the study of doping limits (r2SCAN+rVV10, against HSE06's band edges) run on Ag₂HgSiS₄ (space group Pmn2₁) finished: n-type doping limit below the conduction-band bottom = 0.62 eV, p-type doping limit above the valence-band top = 0.26 eV
the study of doping limits (r2SCAN, against HSE06's band edges) run on yttrium indium selenide (YInSe₃) (space group I4₁/amd) finished: n-type doping limit below the conduction-band bottom = -0.07 eV
the study of doping limits (r2SCAN+rVV10, against HSE06's band edges) run on rubidium copper tantalum telluride (RbCu₂TaTe₄) (space group Ama2) finished: n-type doping limit below the conduction-band bottom = 0.35 eV, p-type doping limit above the valence-band top = -0.31 eV, lower doping limit = -0.31 eV
the study of doping limits (r2SCAN, against HSE06's band edges) run on Zn₂Si₂AsP₃ (space group C2) finished: n-type doping limit below the conduction-band bottom = 0.13 eV, p-type doping limit above the valence-band top = -0.09 eV
the study of doping limits (r2SCAN, against HSE06's band edges) run on ferroelectric LiNbO₃ finished: n-type doping limit below the conduction-band bottom = 0.476 eV, p-type doping limit above the valence-band top = 2.12 eV
the study of doping limits (r2SCAN, against HSE06's band edges) run on gallium aluminum nitride (GaAlN₂) (space group P3m1) finished: n-type doping limit below the conduction-band bottom = -0.47 eV, p-type doping limit above the valence-band top = 0.30 eV
the study of doping limits (r2SCAN, against HSE06's band edges) run on gamma-MnP₄ finished: n-type doping limit below the conduction-band bottom = -0.32 eV, p-type doping limit above the valence-band top = -0.48 eV
the study of doping limits (r2SCAN+rVV10, against HSE06's band edges) run on sodium hafnium selenide (Na₂HfSe₃) (space group C2/m) finished: n-type doping limit below the conduction-band bottom = -0.22 eV, p-type doping limit above the valence-band top = -0.01 eV, higher doping limit = -0.01 eV
the study of doping limits (r2SCAN+rVV10, against HSE06's band edges) run on scandium tin telluride (Sc₂SnTe₄) (space group C2/m) finished: n-type doping limit below the conduction-band bottom = 0.31 eV, p-type doping limit above the valence-band top = -0.33 eV, lower doping limit = -0.33 eV
the study of doping limits (r2SCAN, against HSE06's band edges) run on barium copper oxide (BaCu₂O₂) (space group I4₁/amd) finished: n-type doping limit below the conduction-band bottom = 0.96 eV
the study of doping limits (r2SCAN, against HSE06's band edges) run on BaPb₄Zr₂Ti₃O₁₅ (space group Pm) finished: n-type doping limit below the conduction-band bottom = 1.11 eV
the study of doping limits (r2SCAN+rVV10, against HSE06's band edges) run on Zn₂GaO₂N (space group Cmc2₁) finished: n-type doping limit below the conduction-band bottom = -0.638 eV, p-type doping limit above the valence-band top = 2.19 eV
the study of doping limits (r2SCAN+rVV10, against HSE06's band edges) run on Cu₂CdSnTe₂S₂ (space group Fmm2) finished: n-type doping limit below the conduction-band bottom = 0.159 eV, p-type doping limit above the valence-band top = -0.11 eV
the study of doping limits (r2SCAN+rVV10, against HSE06's band edges) run on Pb2TeSe (space group R-3m) finished: n-type doping limit below the conduction-band bottom = -0.088 eV, p-type doping limit above the valence-band top = -0.27 eV
the study of doping limits (r2SCAN, against HSE06's band edges) run on rocksalt MgS finished: n-type doping limit below the conduction-band bottom = 0.10 eV, p-type doping limit above the valence-band top = 0.02 eV
the study of doping limits (r2SCAN+rVV10, against HSE06's band edges) run on Ga₅As₃Te₃ (space group Pmm2) finished: n-type doping limit below the conduction-band bottom = 0.154 eV, p-type doping limit above the valence-band top = -0.79 eV
the study of doping limits (r2SCAN+rVV10, against HSE06's band edges) run on strontium bismuth bromide (Sr₃BiBr₃) (space group Pm3̄m) finished: n-type doping limit below the conduction-band bottom = -0.48 eV, p-type doping limit above the valence-band top = 0.57 eV
the study of doping limits (r2SCAN+rVV10, against HSE06's band edges) run on silver zinc gallium sulfide (AgZnGaS₃) (space group Cm) finished: n-type doping limit below the conduction-band bottom = 0.66 eV, p-type doping limit above the valence-band top = 0.09 eV
the study of doping limits (r2SCAN+rVV10, against HSE06's band edges) run on magnesium mercury sulfide (MgHg₃S₄) (space group P4̄3m) finished: n-type doping limit below the conduction-band bottom = -0.42 eV, p-type doping limit above the valence-band top = 0.37 eV, higher doping limit = 0.37 eV
the study of doping limits (r2SCAN, against HSE06's band edges) run on barium magnesium oxide (BaMg₂O₃) (space group P3̄m1) finished: n-type doping limit below the conduction-band bottom = 0.70 eV, p-type doping limit above the valence-band top = 0.54 eV
the study of doping limits (r2SCAN, against HSE06's band edges) run on magnesium zinc oxide (MgZnO₂) (space group P3m1) finished: n-type doping limit below the conduction-band bottom = -1.18 eV, p-type doping limit above the valence-band top = 0.32 eV, lower doping limit = -1.18 eV
the study of doping limits (r2SCAN, against HSE06's band edges) run on copper cadmium gallium selenide (CuCd₂GaSe₄) (space group I4̄2m) finished: n-type doping limit below the conduction-band bottom = 0.054 eV, p-type doping limit above the valence-band top = 0.46 eV
the study of doping limits (r2SCAN, against HSE06's band edges) run on aluminum tin carbide (Al₄SnC₄) (space group P6₃mc) finished: n-type doping limit below the conduction-band bottom = 1.92 eV, p-type doping limit above the valence-band top = 0.41 eV, higher doping limit = 1.92 eV
the study of doping limits (r2SCAN, against HSE06's band edges) run on perovskite DyRhO₃ finished: n-type doping limit below the conduction-band bottom = 0.614 eV, p-type doping limit above the valence-band top = -1.21 eV